Simulation summary

* antiperovskite Ca3SnO (Pm-3m), Br substituting for O, 1 in 8: HSE06 computed widest gap near the Fermi level 0.390 eV, computed gap between filled and empty levels 0.000 eV
* Li2MnZrSe4 (P2/m), neutral Zr-on-Li antisite (site 1 of 2), 32-atom cell: GGA-PBEsol (remark: not the ground state) density of states within about 0.4 eV of the Fermi level 0.266 states/eV per atom, spin polarisation near the Fermi level 1.04 %, net spin moment of the cell 18.54 μB, largest spin moment on one atom 4.215 μB
* Sc2Zn2Sn, (100)-oriented slab, about 10 Å thick, orientation given in the ordered crystal's axes, with hafnium in place of the outermost scandium: HSE06 computed band gap 0.00 eV
* PbGeSi16C2 (Cm): HSE06 (remark: doubtful: it includes the strain energy of another functional's geometry) formation energy 0.31 eV/atom
* NbWSi2C4 (P3m1), B substituting for C (next to 1 Si and 3 W), 1 in 16: r²SCAN substitution energy 0.61 eV
* ZrTiPd14 (P4/mmm), neutral Pd vacancy defect (site 1 of 5), 32-atom supercell: HSE06 density of states within about 0.4 eV of the Fermi level 0.638 states/eV per atom
* MgSc2Hf (P4/mmm), neutral Mg on the Sc site, 48-atom supercell: optB88-vdW density of states within about 0.4 eV of the Fermi level 1.050 states/eV per atom
* Ti5Cu2Ni (I4/mmm): HSE06 computed band gap 0.00 eV
* TaWMo2C4 (P3m1), P dopant on a C site (next to 3 Ta and 3 W), 1/16 substitution: MS-B86bl density of states within about 0.4 eV of the Fermi level 0.316 states/eV per atom
* FeVO4-IV, (001) facet, 7.1 Å thick layer: GGA-PBEsol (remark: not the ground state) mean distance to the nearest neighbour 1.785 Å, distance between the film's outermost nuclei 6.233 Å, shortest distance between two atoms 1.673 Å
* AuCu2Zn (I-4m2), (100) facet, 7.5 Å thick layer: HSEsol computed band gap 0.00 eV
* Ba5InSi2 (I4/mcm), neutral In vacancy defect, pure-element reservoirs, 32-atom supercell: r²SCAN formation energy 1.37 eV
* Ni3Ga2Al (P-3m1), (10-10) surface, 10.5 Å film: HSEsol density of states within about 0.2 eV of the Fermi level 0.340 states/eV per atom
* Pd3Ni (I4/mmm), (100) facet, 3.8 Å thick layer: HSE03 computed band gap 0.00 eV
* TiSn3S6Se2 (P-3m1), neutral Sn vacancy defect (next to 3 S and 3 Se), pure-element reservoirs, 36-atom supercell: r²SCAN (remark: doubtful: it includes the strain energy of another functional's geometry) formation energy 1.97 eV
* W3Ag (Immm), (010) facet, 6.6 Å thick layer: GGA-PBEsol work function 5.07 eV
* UCuPO (P4/nmm), (100) surface, 7.4 Å film: rVV10 net magnetic moment 0.51 μB/atom
* Zr2PtSi2 (Immm): PET-OMAD-S (machine-learned potential) volume 16.6 Å³/atom
* MgSnO3 (Cmcm): rigid-ion Morse (force field) volume 11.0 Å³/atom
* AgInHfS3 (Cmcm), (010) facet, 15.0 Å thick layer: GGA-PBEsol electron affinity 4.51 eV
* SrPdGe3 (I4mm): r²SCAN+D3(BJ)+SOC density of states within about 0.4 eV of the Fermi level 0.320 states/eV per atom
* CoI2O6 (P21), (100) surface, 10.8 Å film: HSE06 ionization energy 6.98 eV
* Ba4TeSeH4 (Cmmm): GGA-PBEsol bulk modulus 36 GPa
* SrIr2CuGa4 (R-3m): GGA-PBEsol density of states within about 0.2 eV of the Fermi level 0.465 states/eV per atom, shear modulus (Hill average) 28.70 GPa, Young's modulus (Hill average) 77.84 GPa, elastic constant C11 194.0 GPa, elastic constant C12 104.1 GPa, elastic constant C13 45.72 GPa
* Ge10Si3C3 (P3m1), neutral Si vacancy (next to 4 Ge), 48-atom cell: GGA-PBEsol (remark: doubtful: a label or description may not fit the structure that was computed) density of states within about 0.4 eV of the Fermi level 0.194 states/eV per atom
* BaLaPd2P2 (P-3m1), (11-20) facet, 10.5 Å thick layer: r²SCAN+SOC computed band gap 0.00 eV
* scheelite-type BaWO4 (I41/a), Bi substituting for W, 1 in 4: LDA (remark: doubtful: it includes the strain energy of another functional's geometry) substitution energy 8.66 eV
* SrAg2GeS4 (Pmn2_1): SevenNet-l3i5 (machine-learned potential) lowest optical phonon at the zone centre (negative if imaginary) 26.77 cm⁻¹
* CsRbPbCd2Se4 (Cm): r²SCAN hole mass (harmonic mean over directions) 1.122 m_e, energy of mixing from Rb2PbCd2Se4 and Cs2PbCd2Se4 in the C2/m structure 2.143 meV/atom
* Ti5Te4 (I4/m), Mn substituting for Ti (12-fold site), 20% Mn: HSE06 net spin moment of the cell 1.27 μB, largest spin moment on one atom 3.695 μB
* CsB3H8 (Cmcm), neutral H self-interstitial, pure-element reservoirs, 72-atom supercell: HSE06 (remark: doubtful: it includes the strain energy of another functional's geometry) formation energy 2.49 eV
* BiAlO3, (001)-oriented slab, about 10 Å thick, orientation given in the ordered crystal's axes, with gallium in place of the outermost bismuth: HSE06 computed smallest direct gap 3.495 eV